compound, symmetry, functional, result
K4InBr4Cl, I4/m, r²SCAN+rVV10, principal EFG component Vzz at the Cl site 2.40 ×10²¹ V/m²; ηQ(Cl) 0.00; magnitude of e²qQ/h at the Cl site 4.74 MHz; highest NQR transition frequency for Cl 2.37 MHz
MgRhIr2, Imm2, r²SCAN, volume-normalised absorption cross-section of a small spherical particle in water over 400–700 nm 9.7 μm²/μm³; volume-normalised absorption cross-section of a small spherical particle in water over 700–1350 nm 3.1 μm²/μm³
CuRh2Sc4Zn, "R-3m, no. 166", r²SCAN, ωp 5.16 eV; Fermi velocity vF (rms) 5.31 ×10⁵ m/s; λ × ρ0 10.3 ×10⁻¹⁶ Ω m²; smallest principal plasma frequency 5.06 eV; ħω_p (max) 5.21 eV; ρλ product along the best axis 10.1 ×10⁻¹⁶ Ω m²
Y2O2Te, I4/mmm, r²SCAN shifted to the HSE06 gap, calculated absorption onset relative to the band gap 1.38 eV; photon energy at which the direct absorption coefficient reaches 10 μm⁻¹ 3.21 eV; direct-transition absorption coefficient α(589 nm) 0.00 per μm; ideal PCE at 0.5 μm absorber thickness (direct transitions only) 2.0 %
Ag2O9P3, "P63/mcm, no. 193", r²SCAN, DOS at the Fermi level 0.21 per eV per atom
O11Sr3Te4, "P-1, no. 2", r²SCAN shifted to the HSE06 gap, zero-frequency electronic refractive index 1.95; high-frequency relative permittivity 3.79; index of refraction at 589 nm 2.00; birefringence Δn at long wavelengths 0.113; optical anisotropy Δn (589 nm) 0.133; Abbe number 26
Mg3Zn2, P42/mnm, r²SCAN, volume-normalised absorption cross-section of a small spherical particle in water over 400–700 nm 6.4 μm²/μm³; volume-normalised absorption cross-section of a small spherical particle in water over 700–1350 nm 1.9 μm²/μm³
AlCa2Pt, "R3m, no. 160", r²SCAN+rVV10, spectral reflectance R(λ) at 450 nm 53 %; spectral reflectance R(λ) at 550 nm 56 %; spectral reflectance R(λ) at 633 nm 63 %; spectral reflectance R(λ) at 650 nm 64 %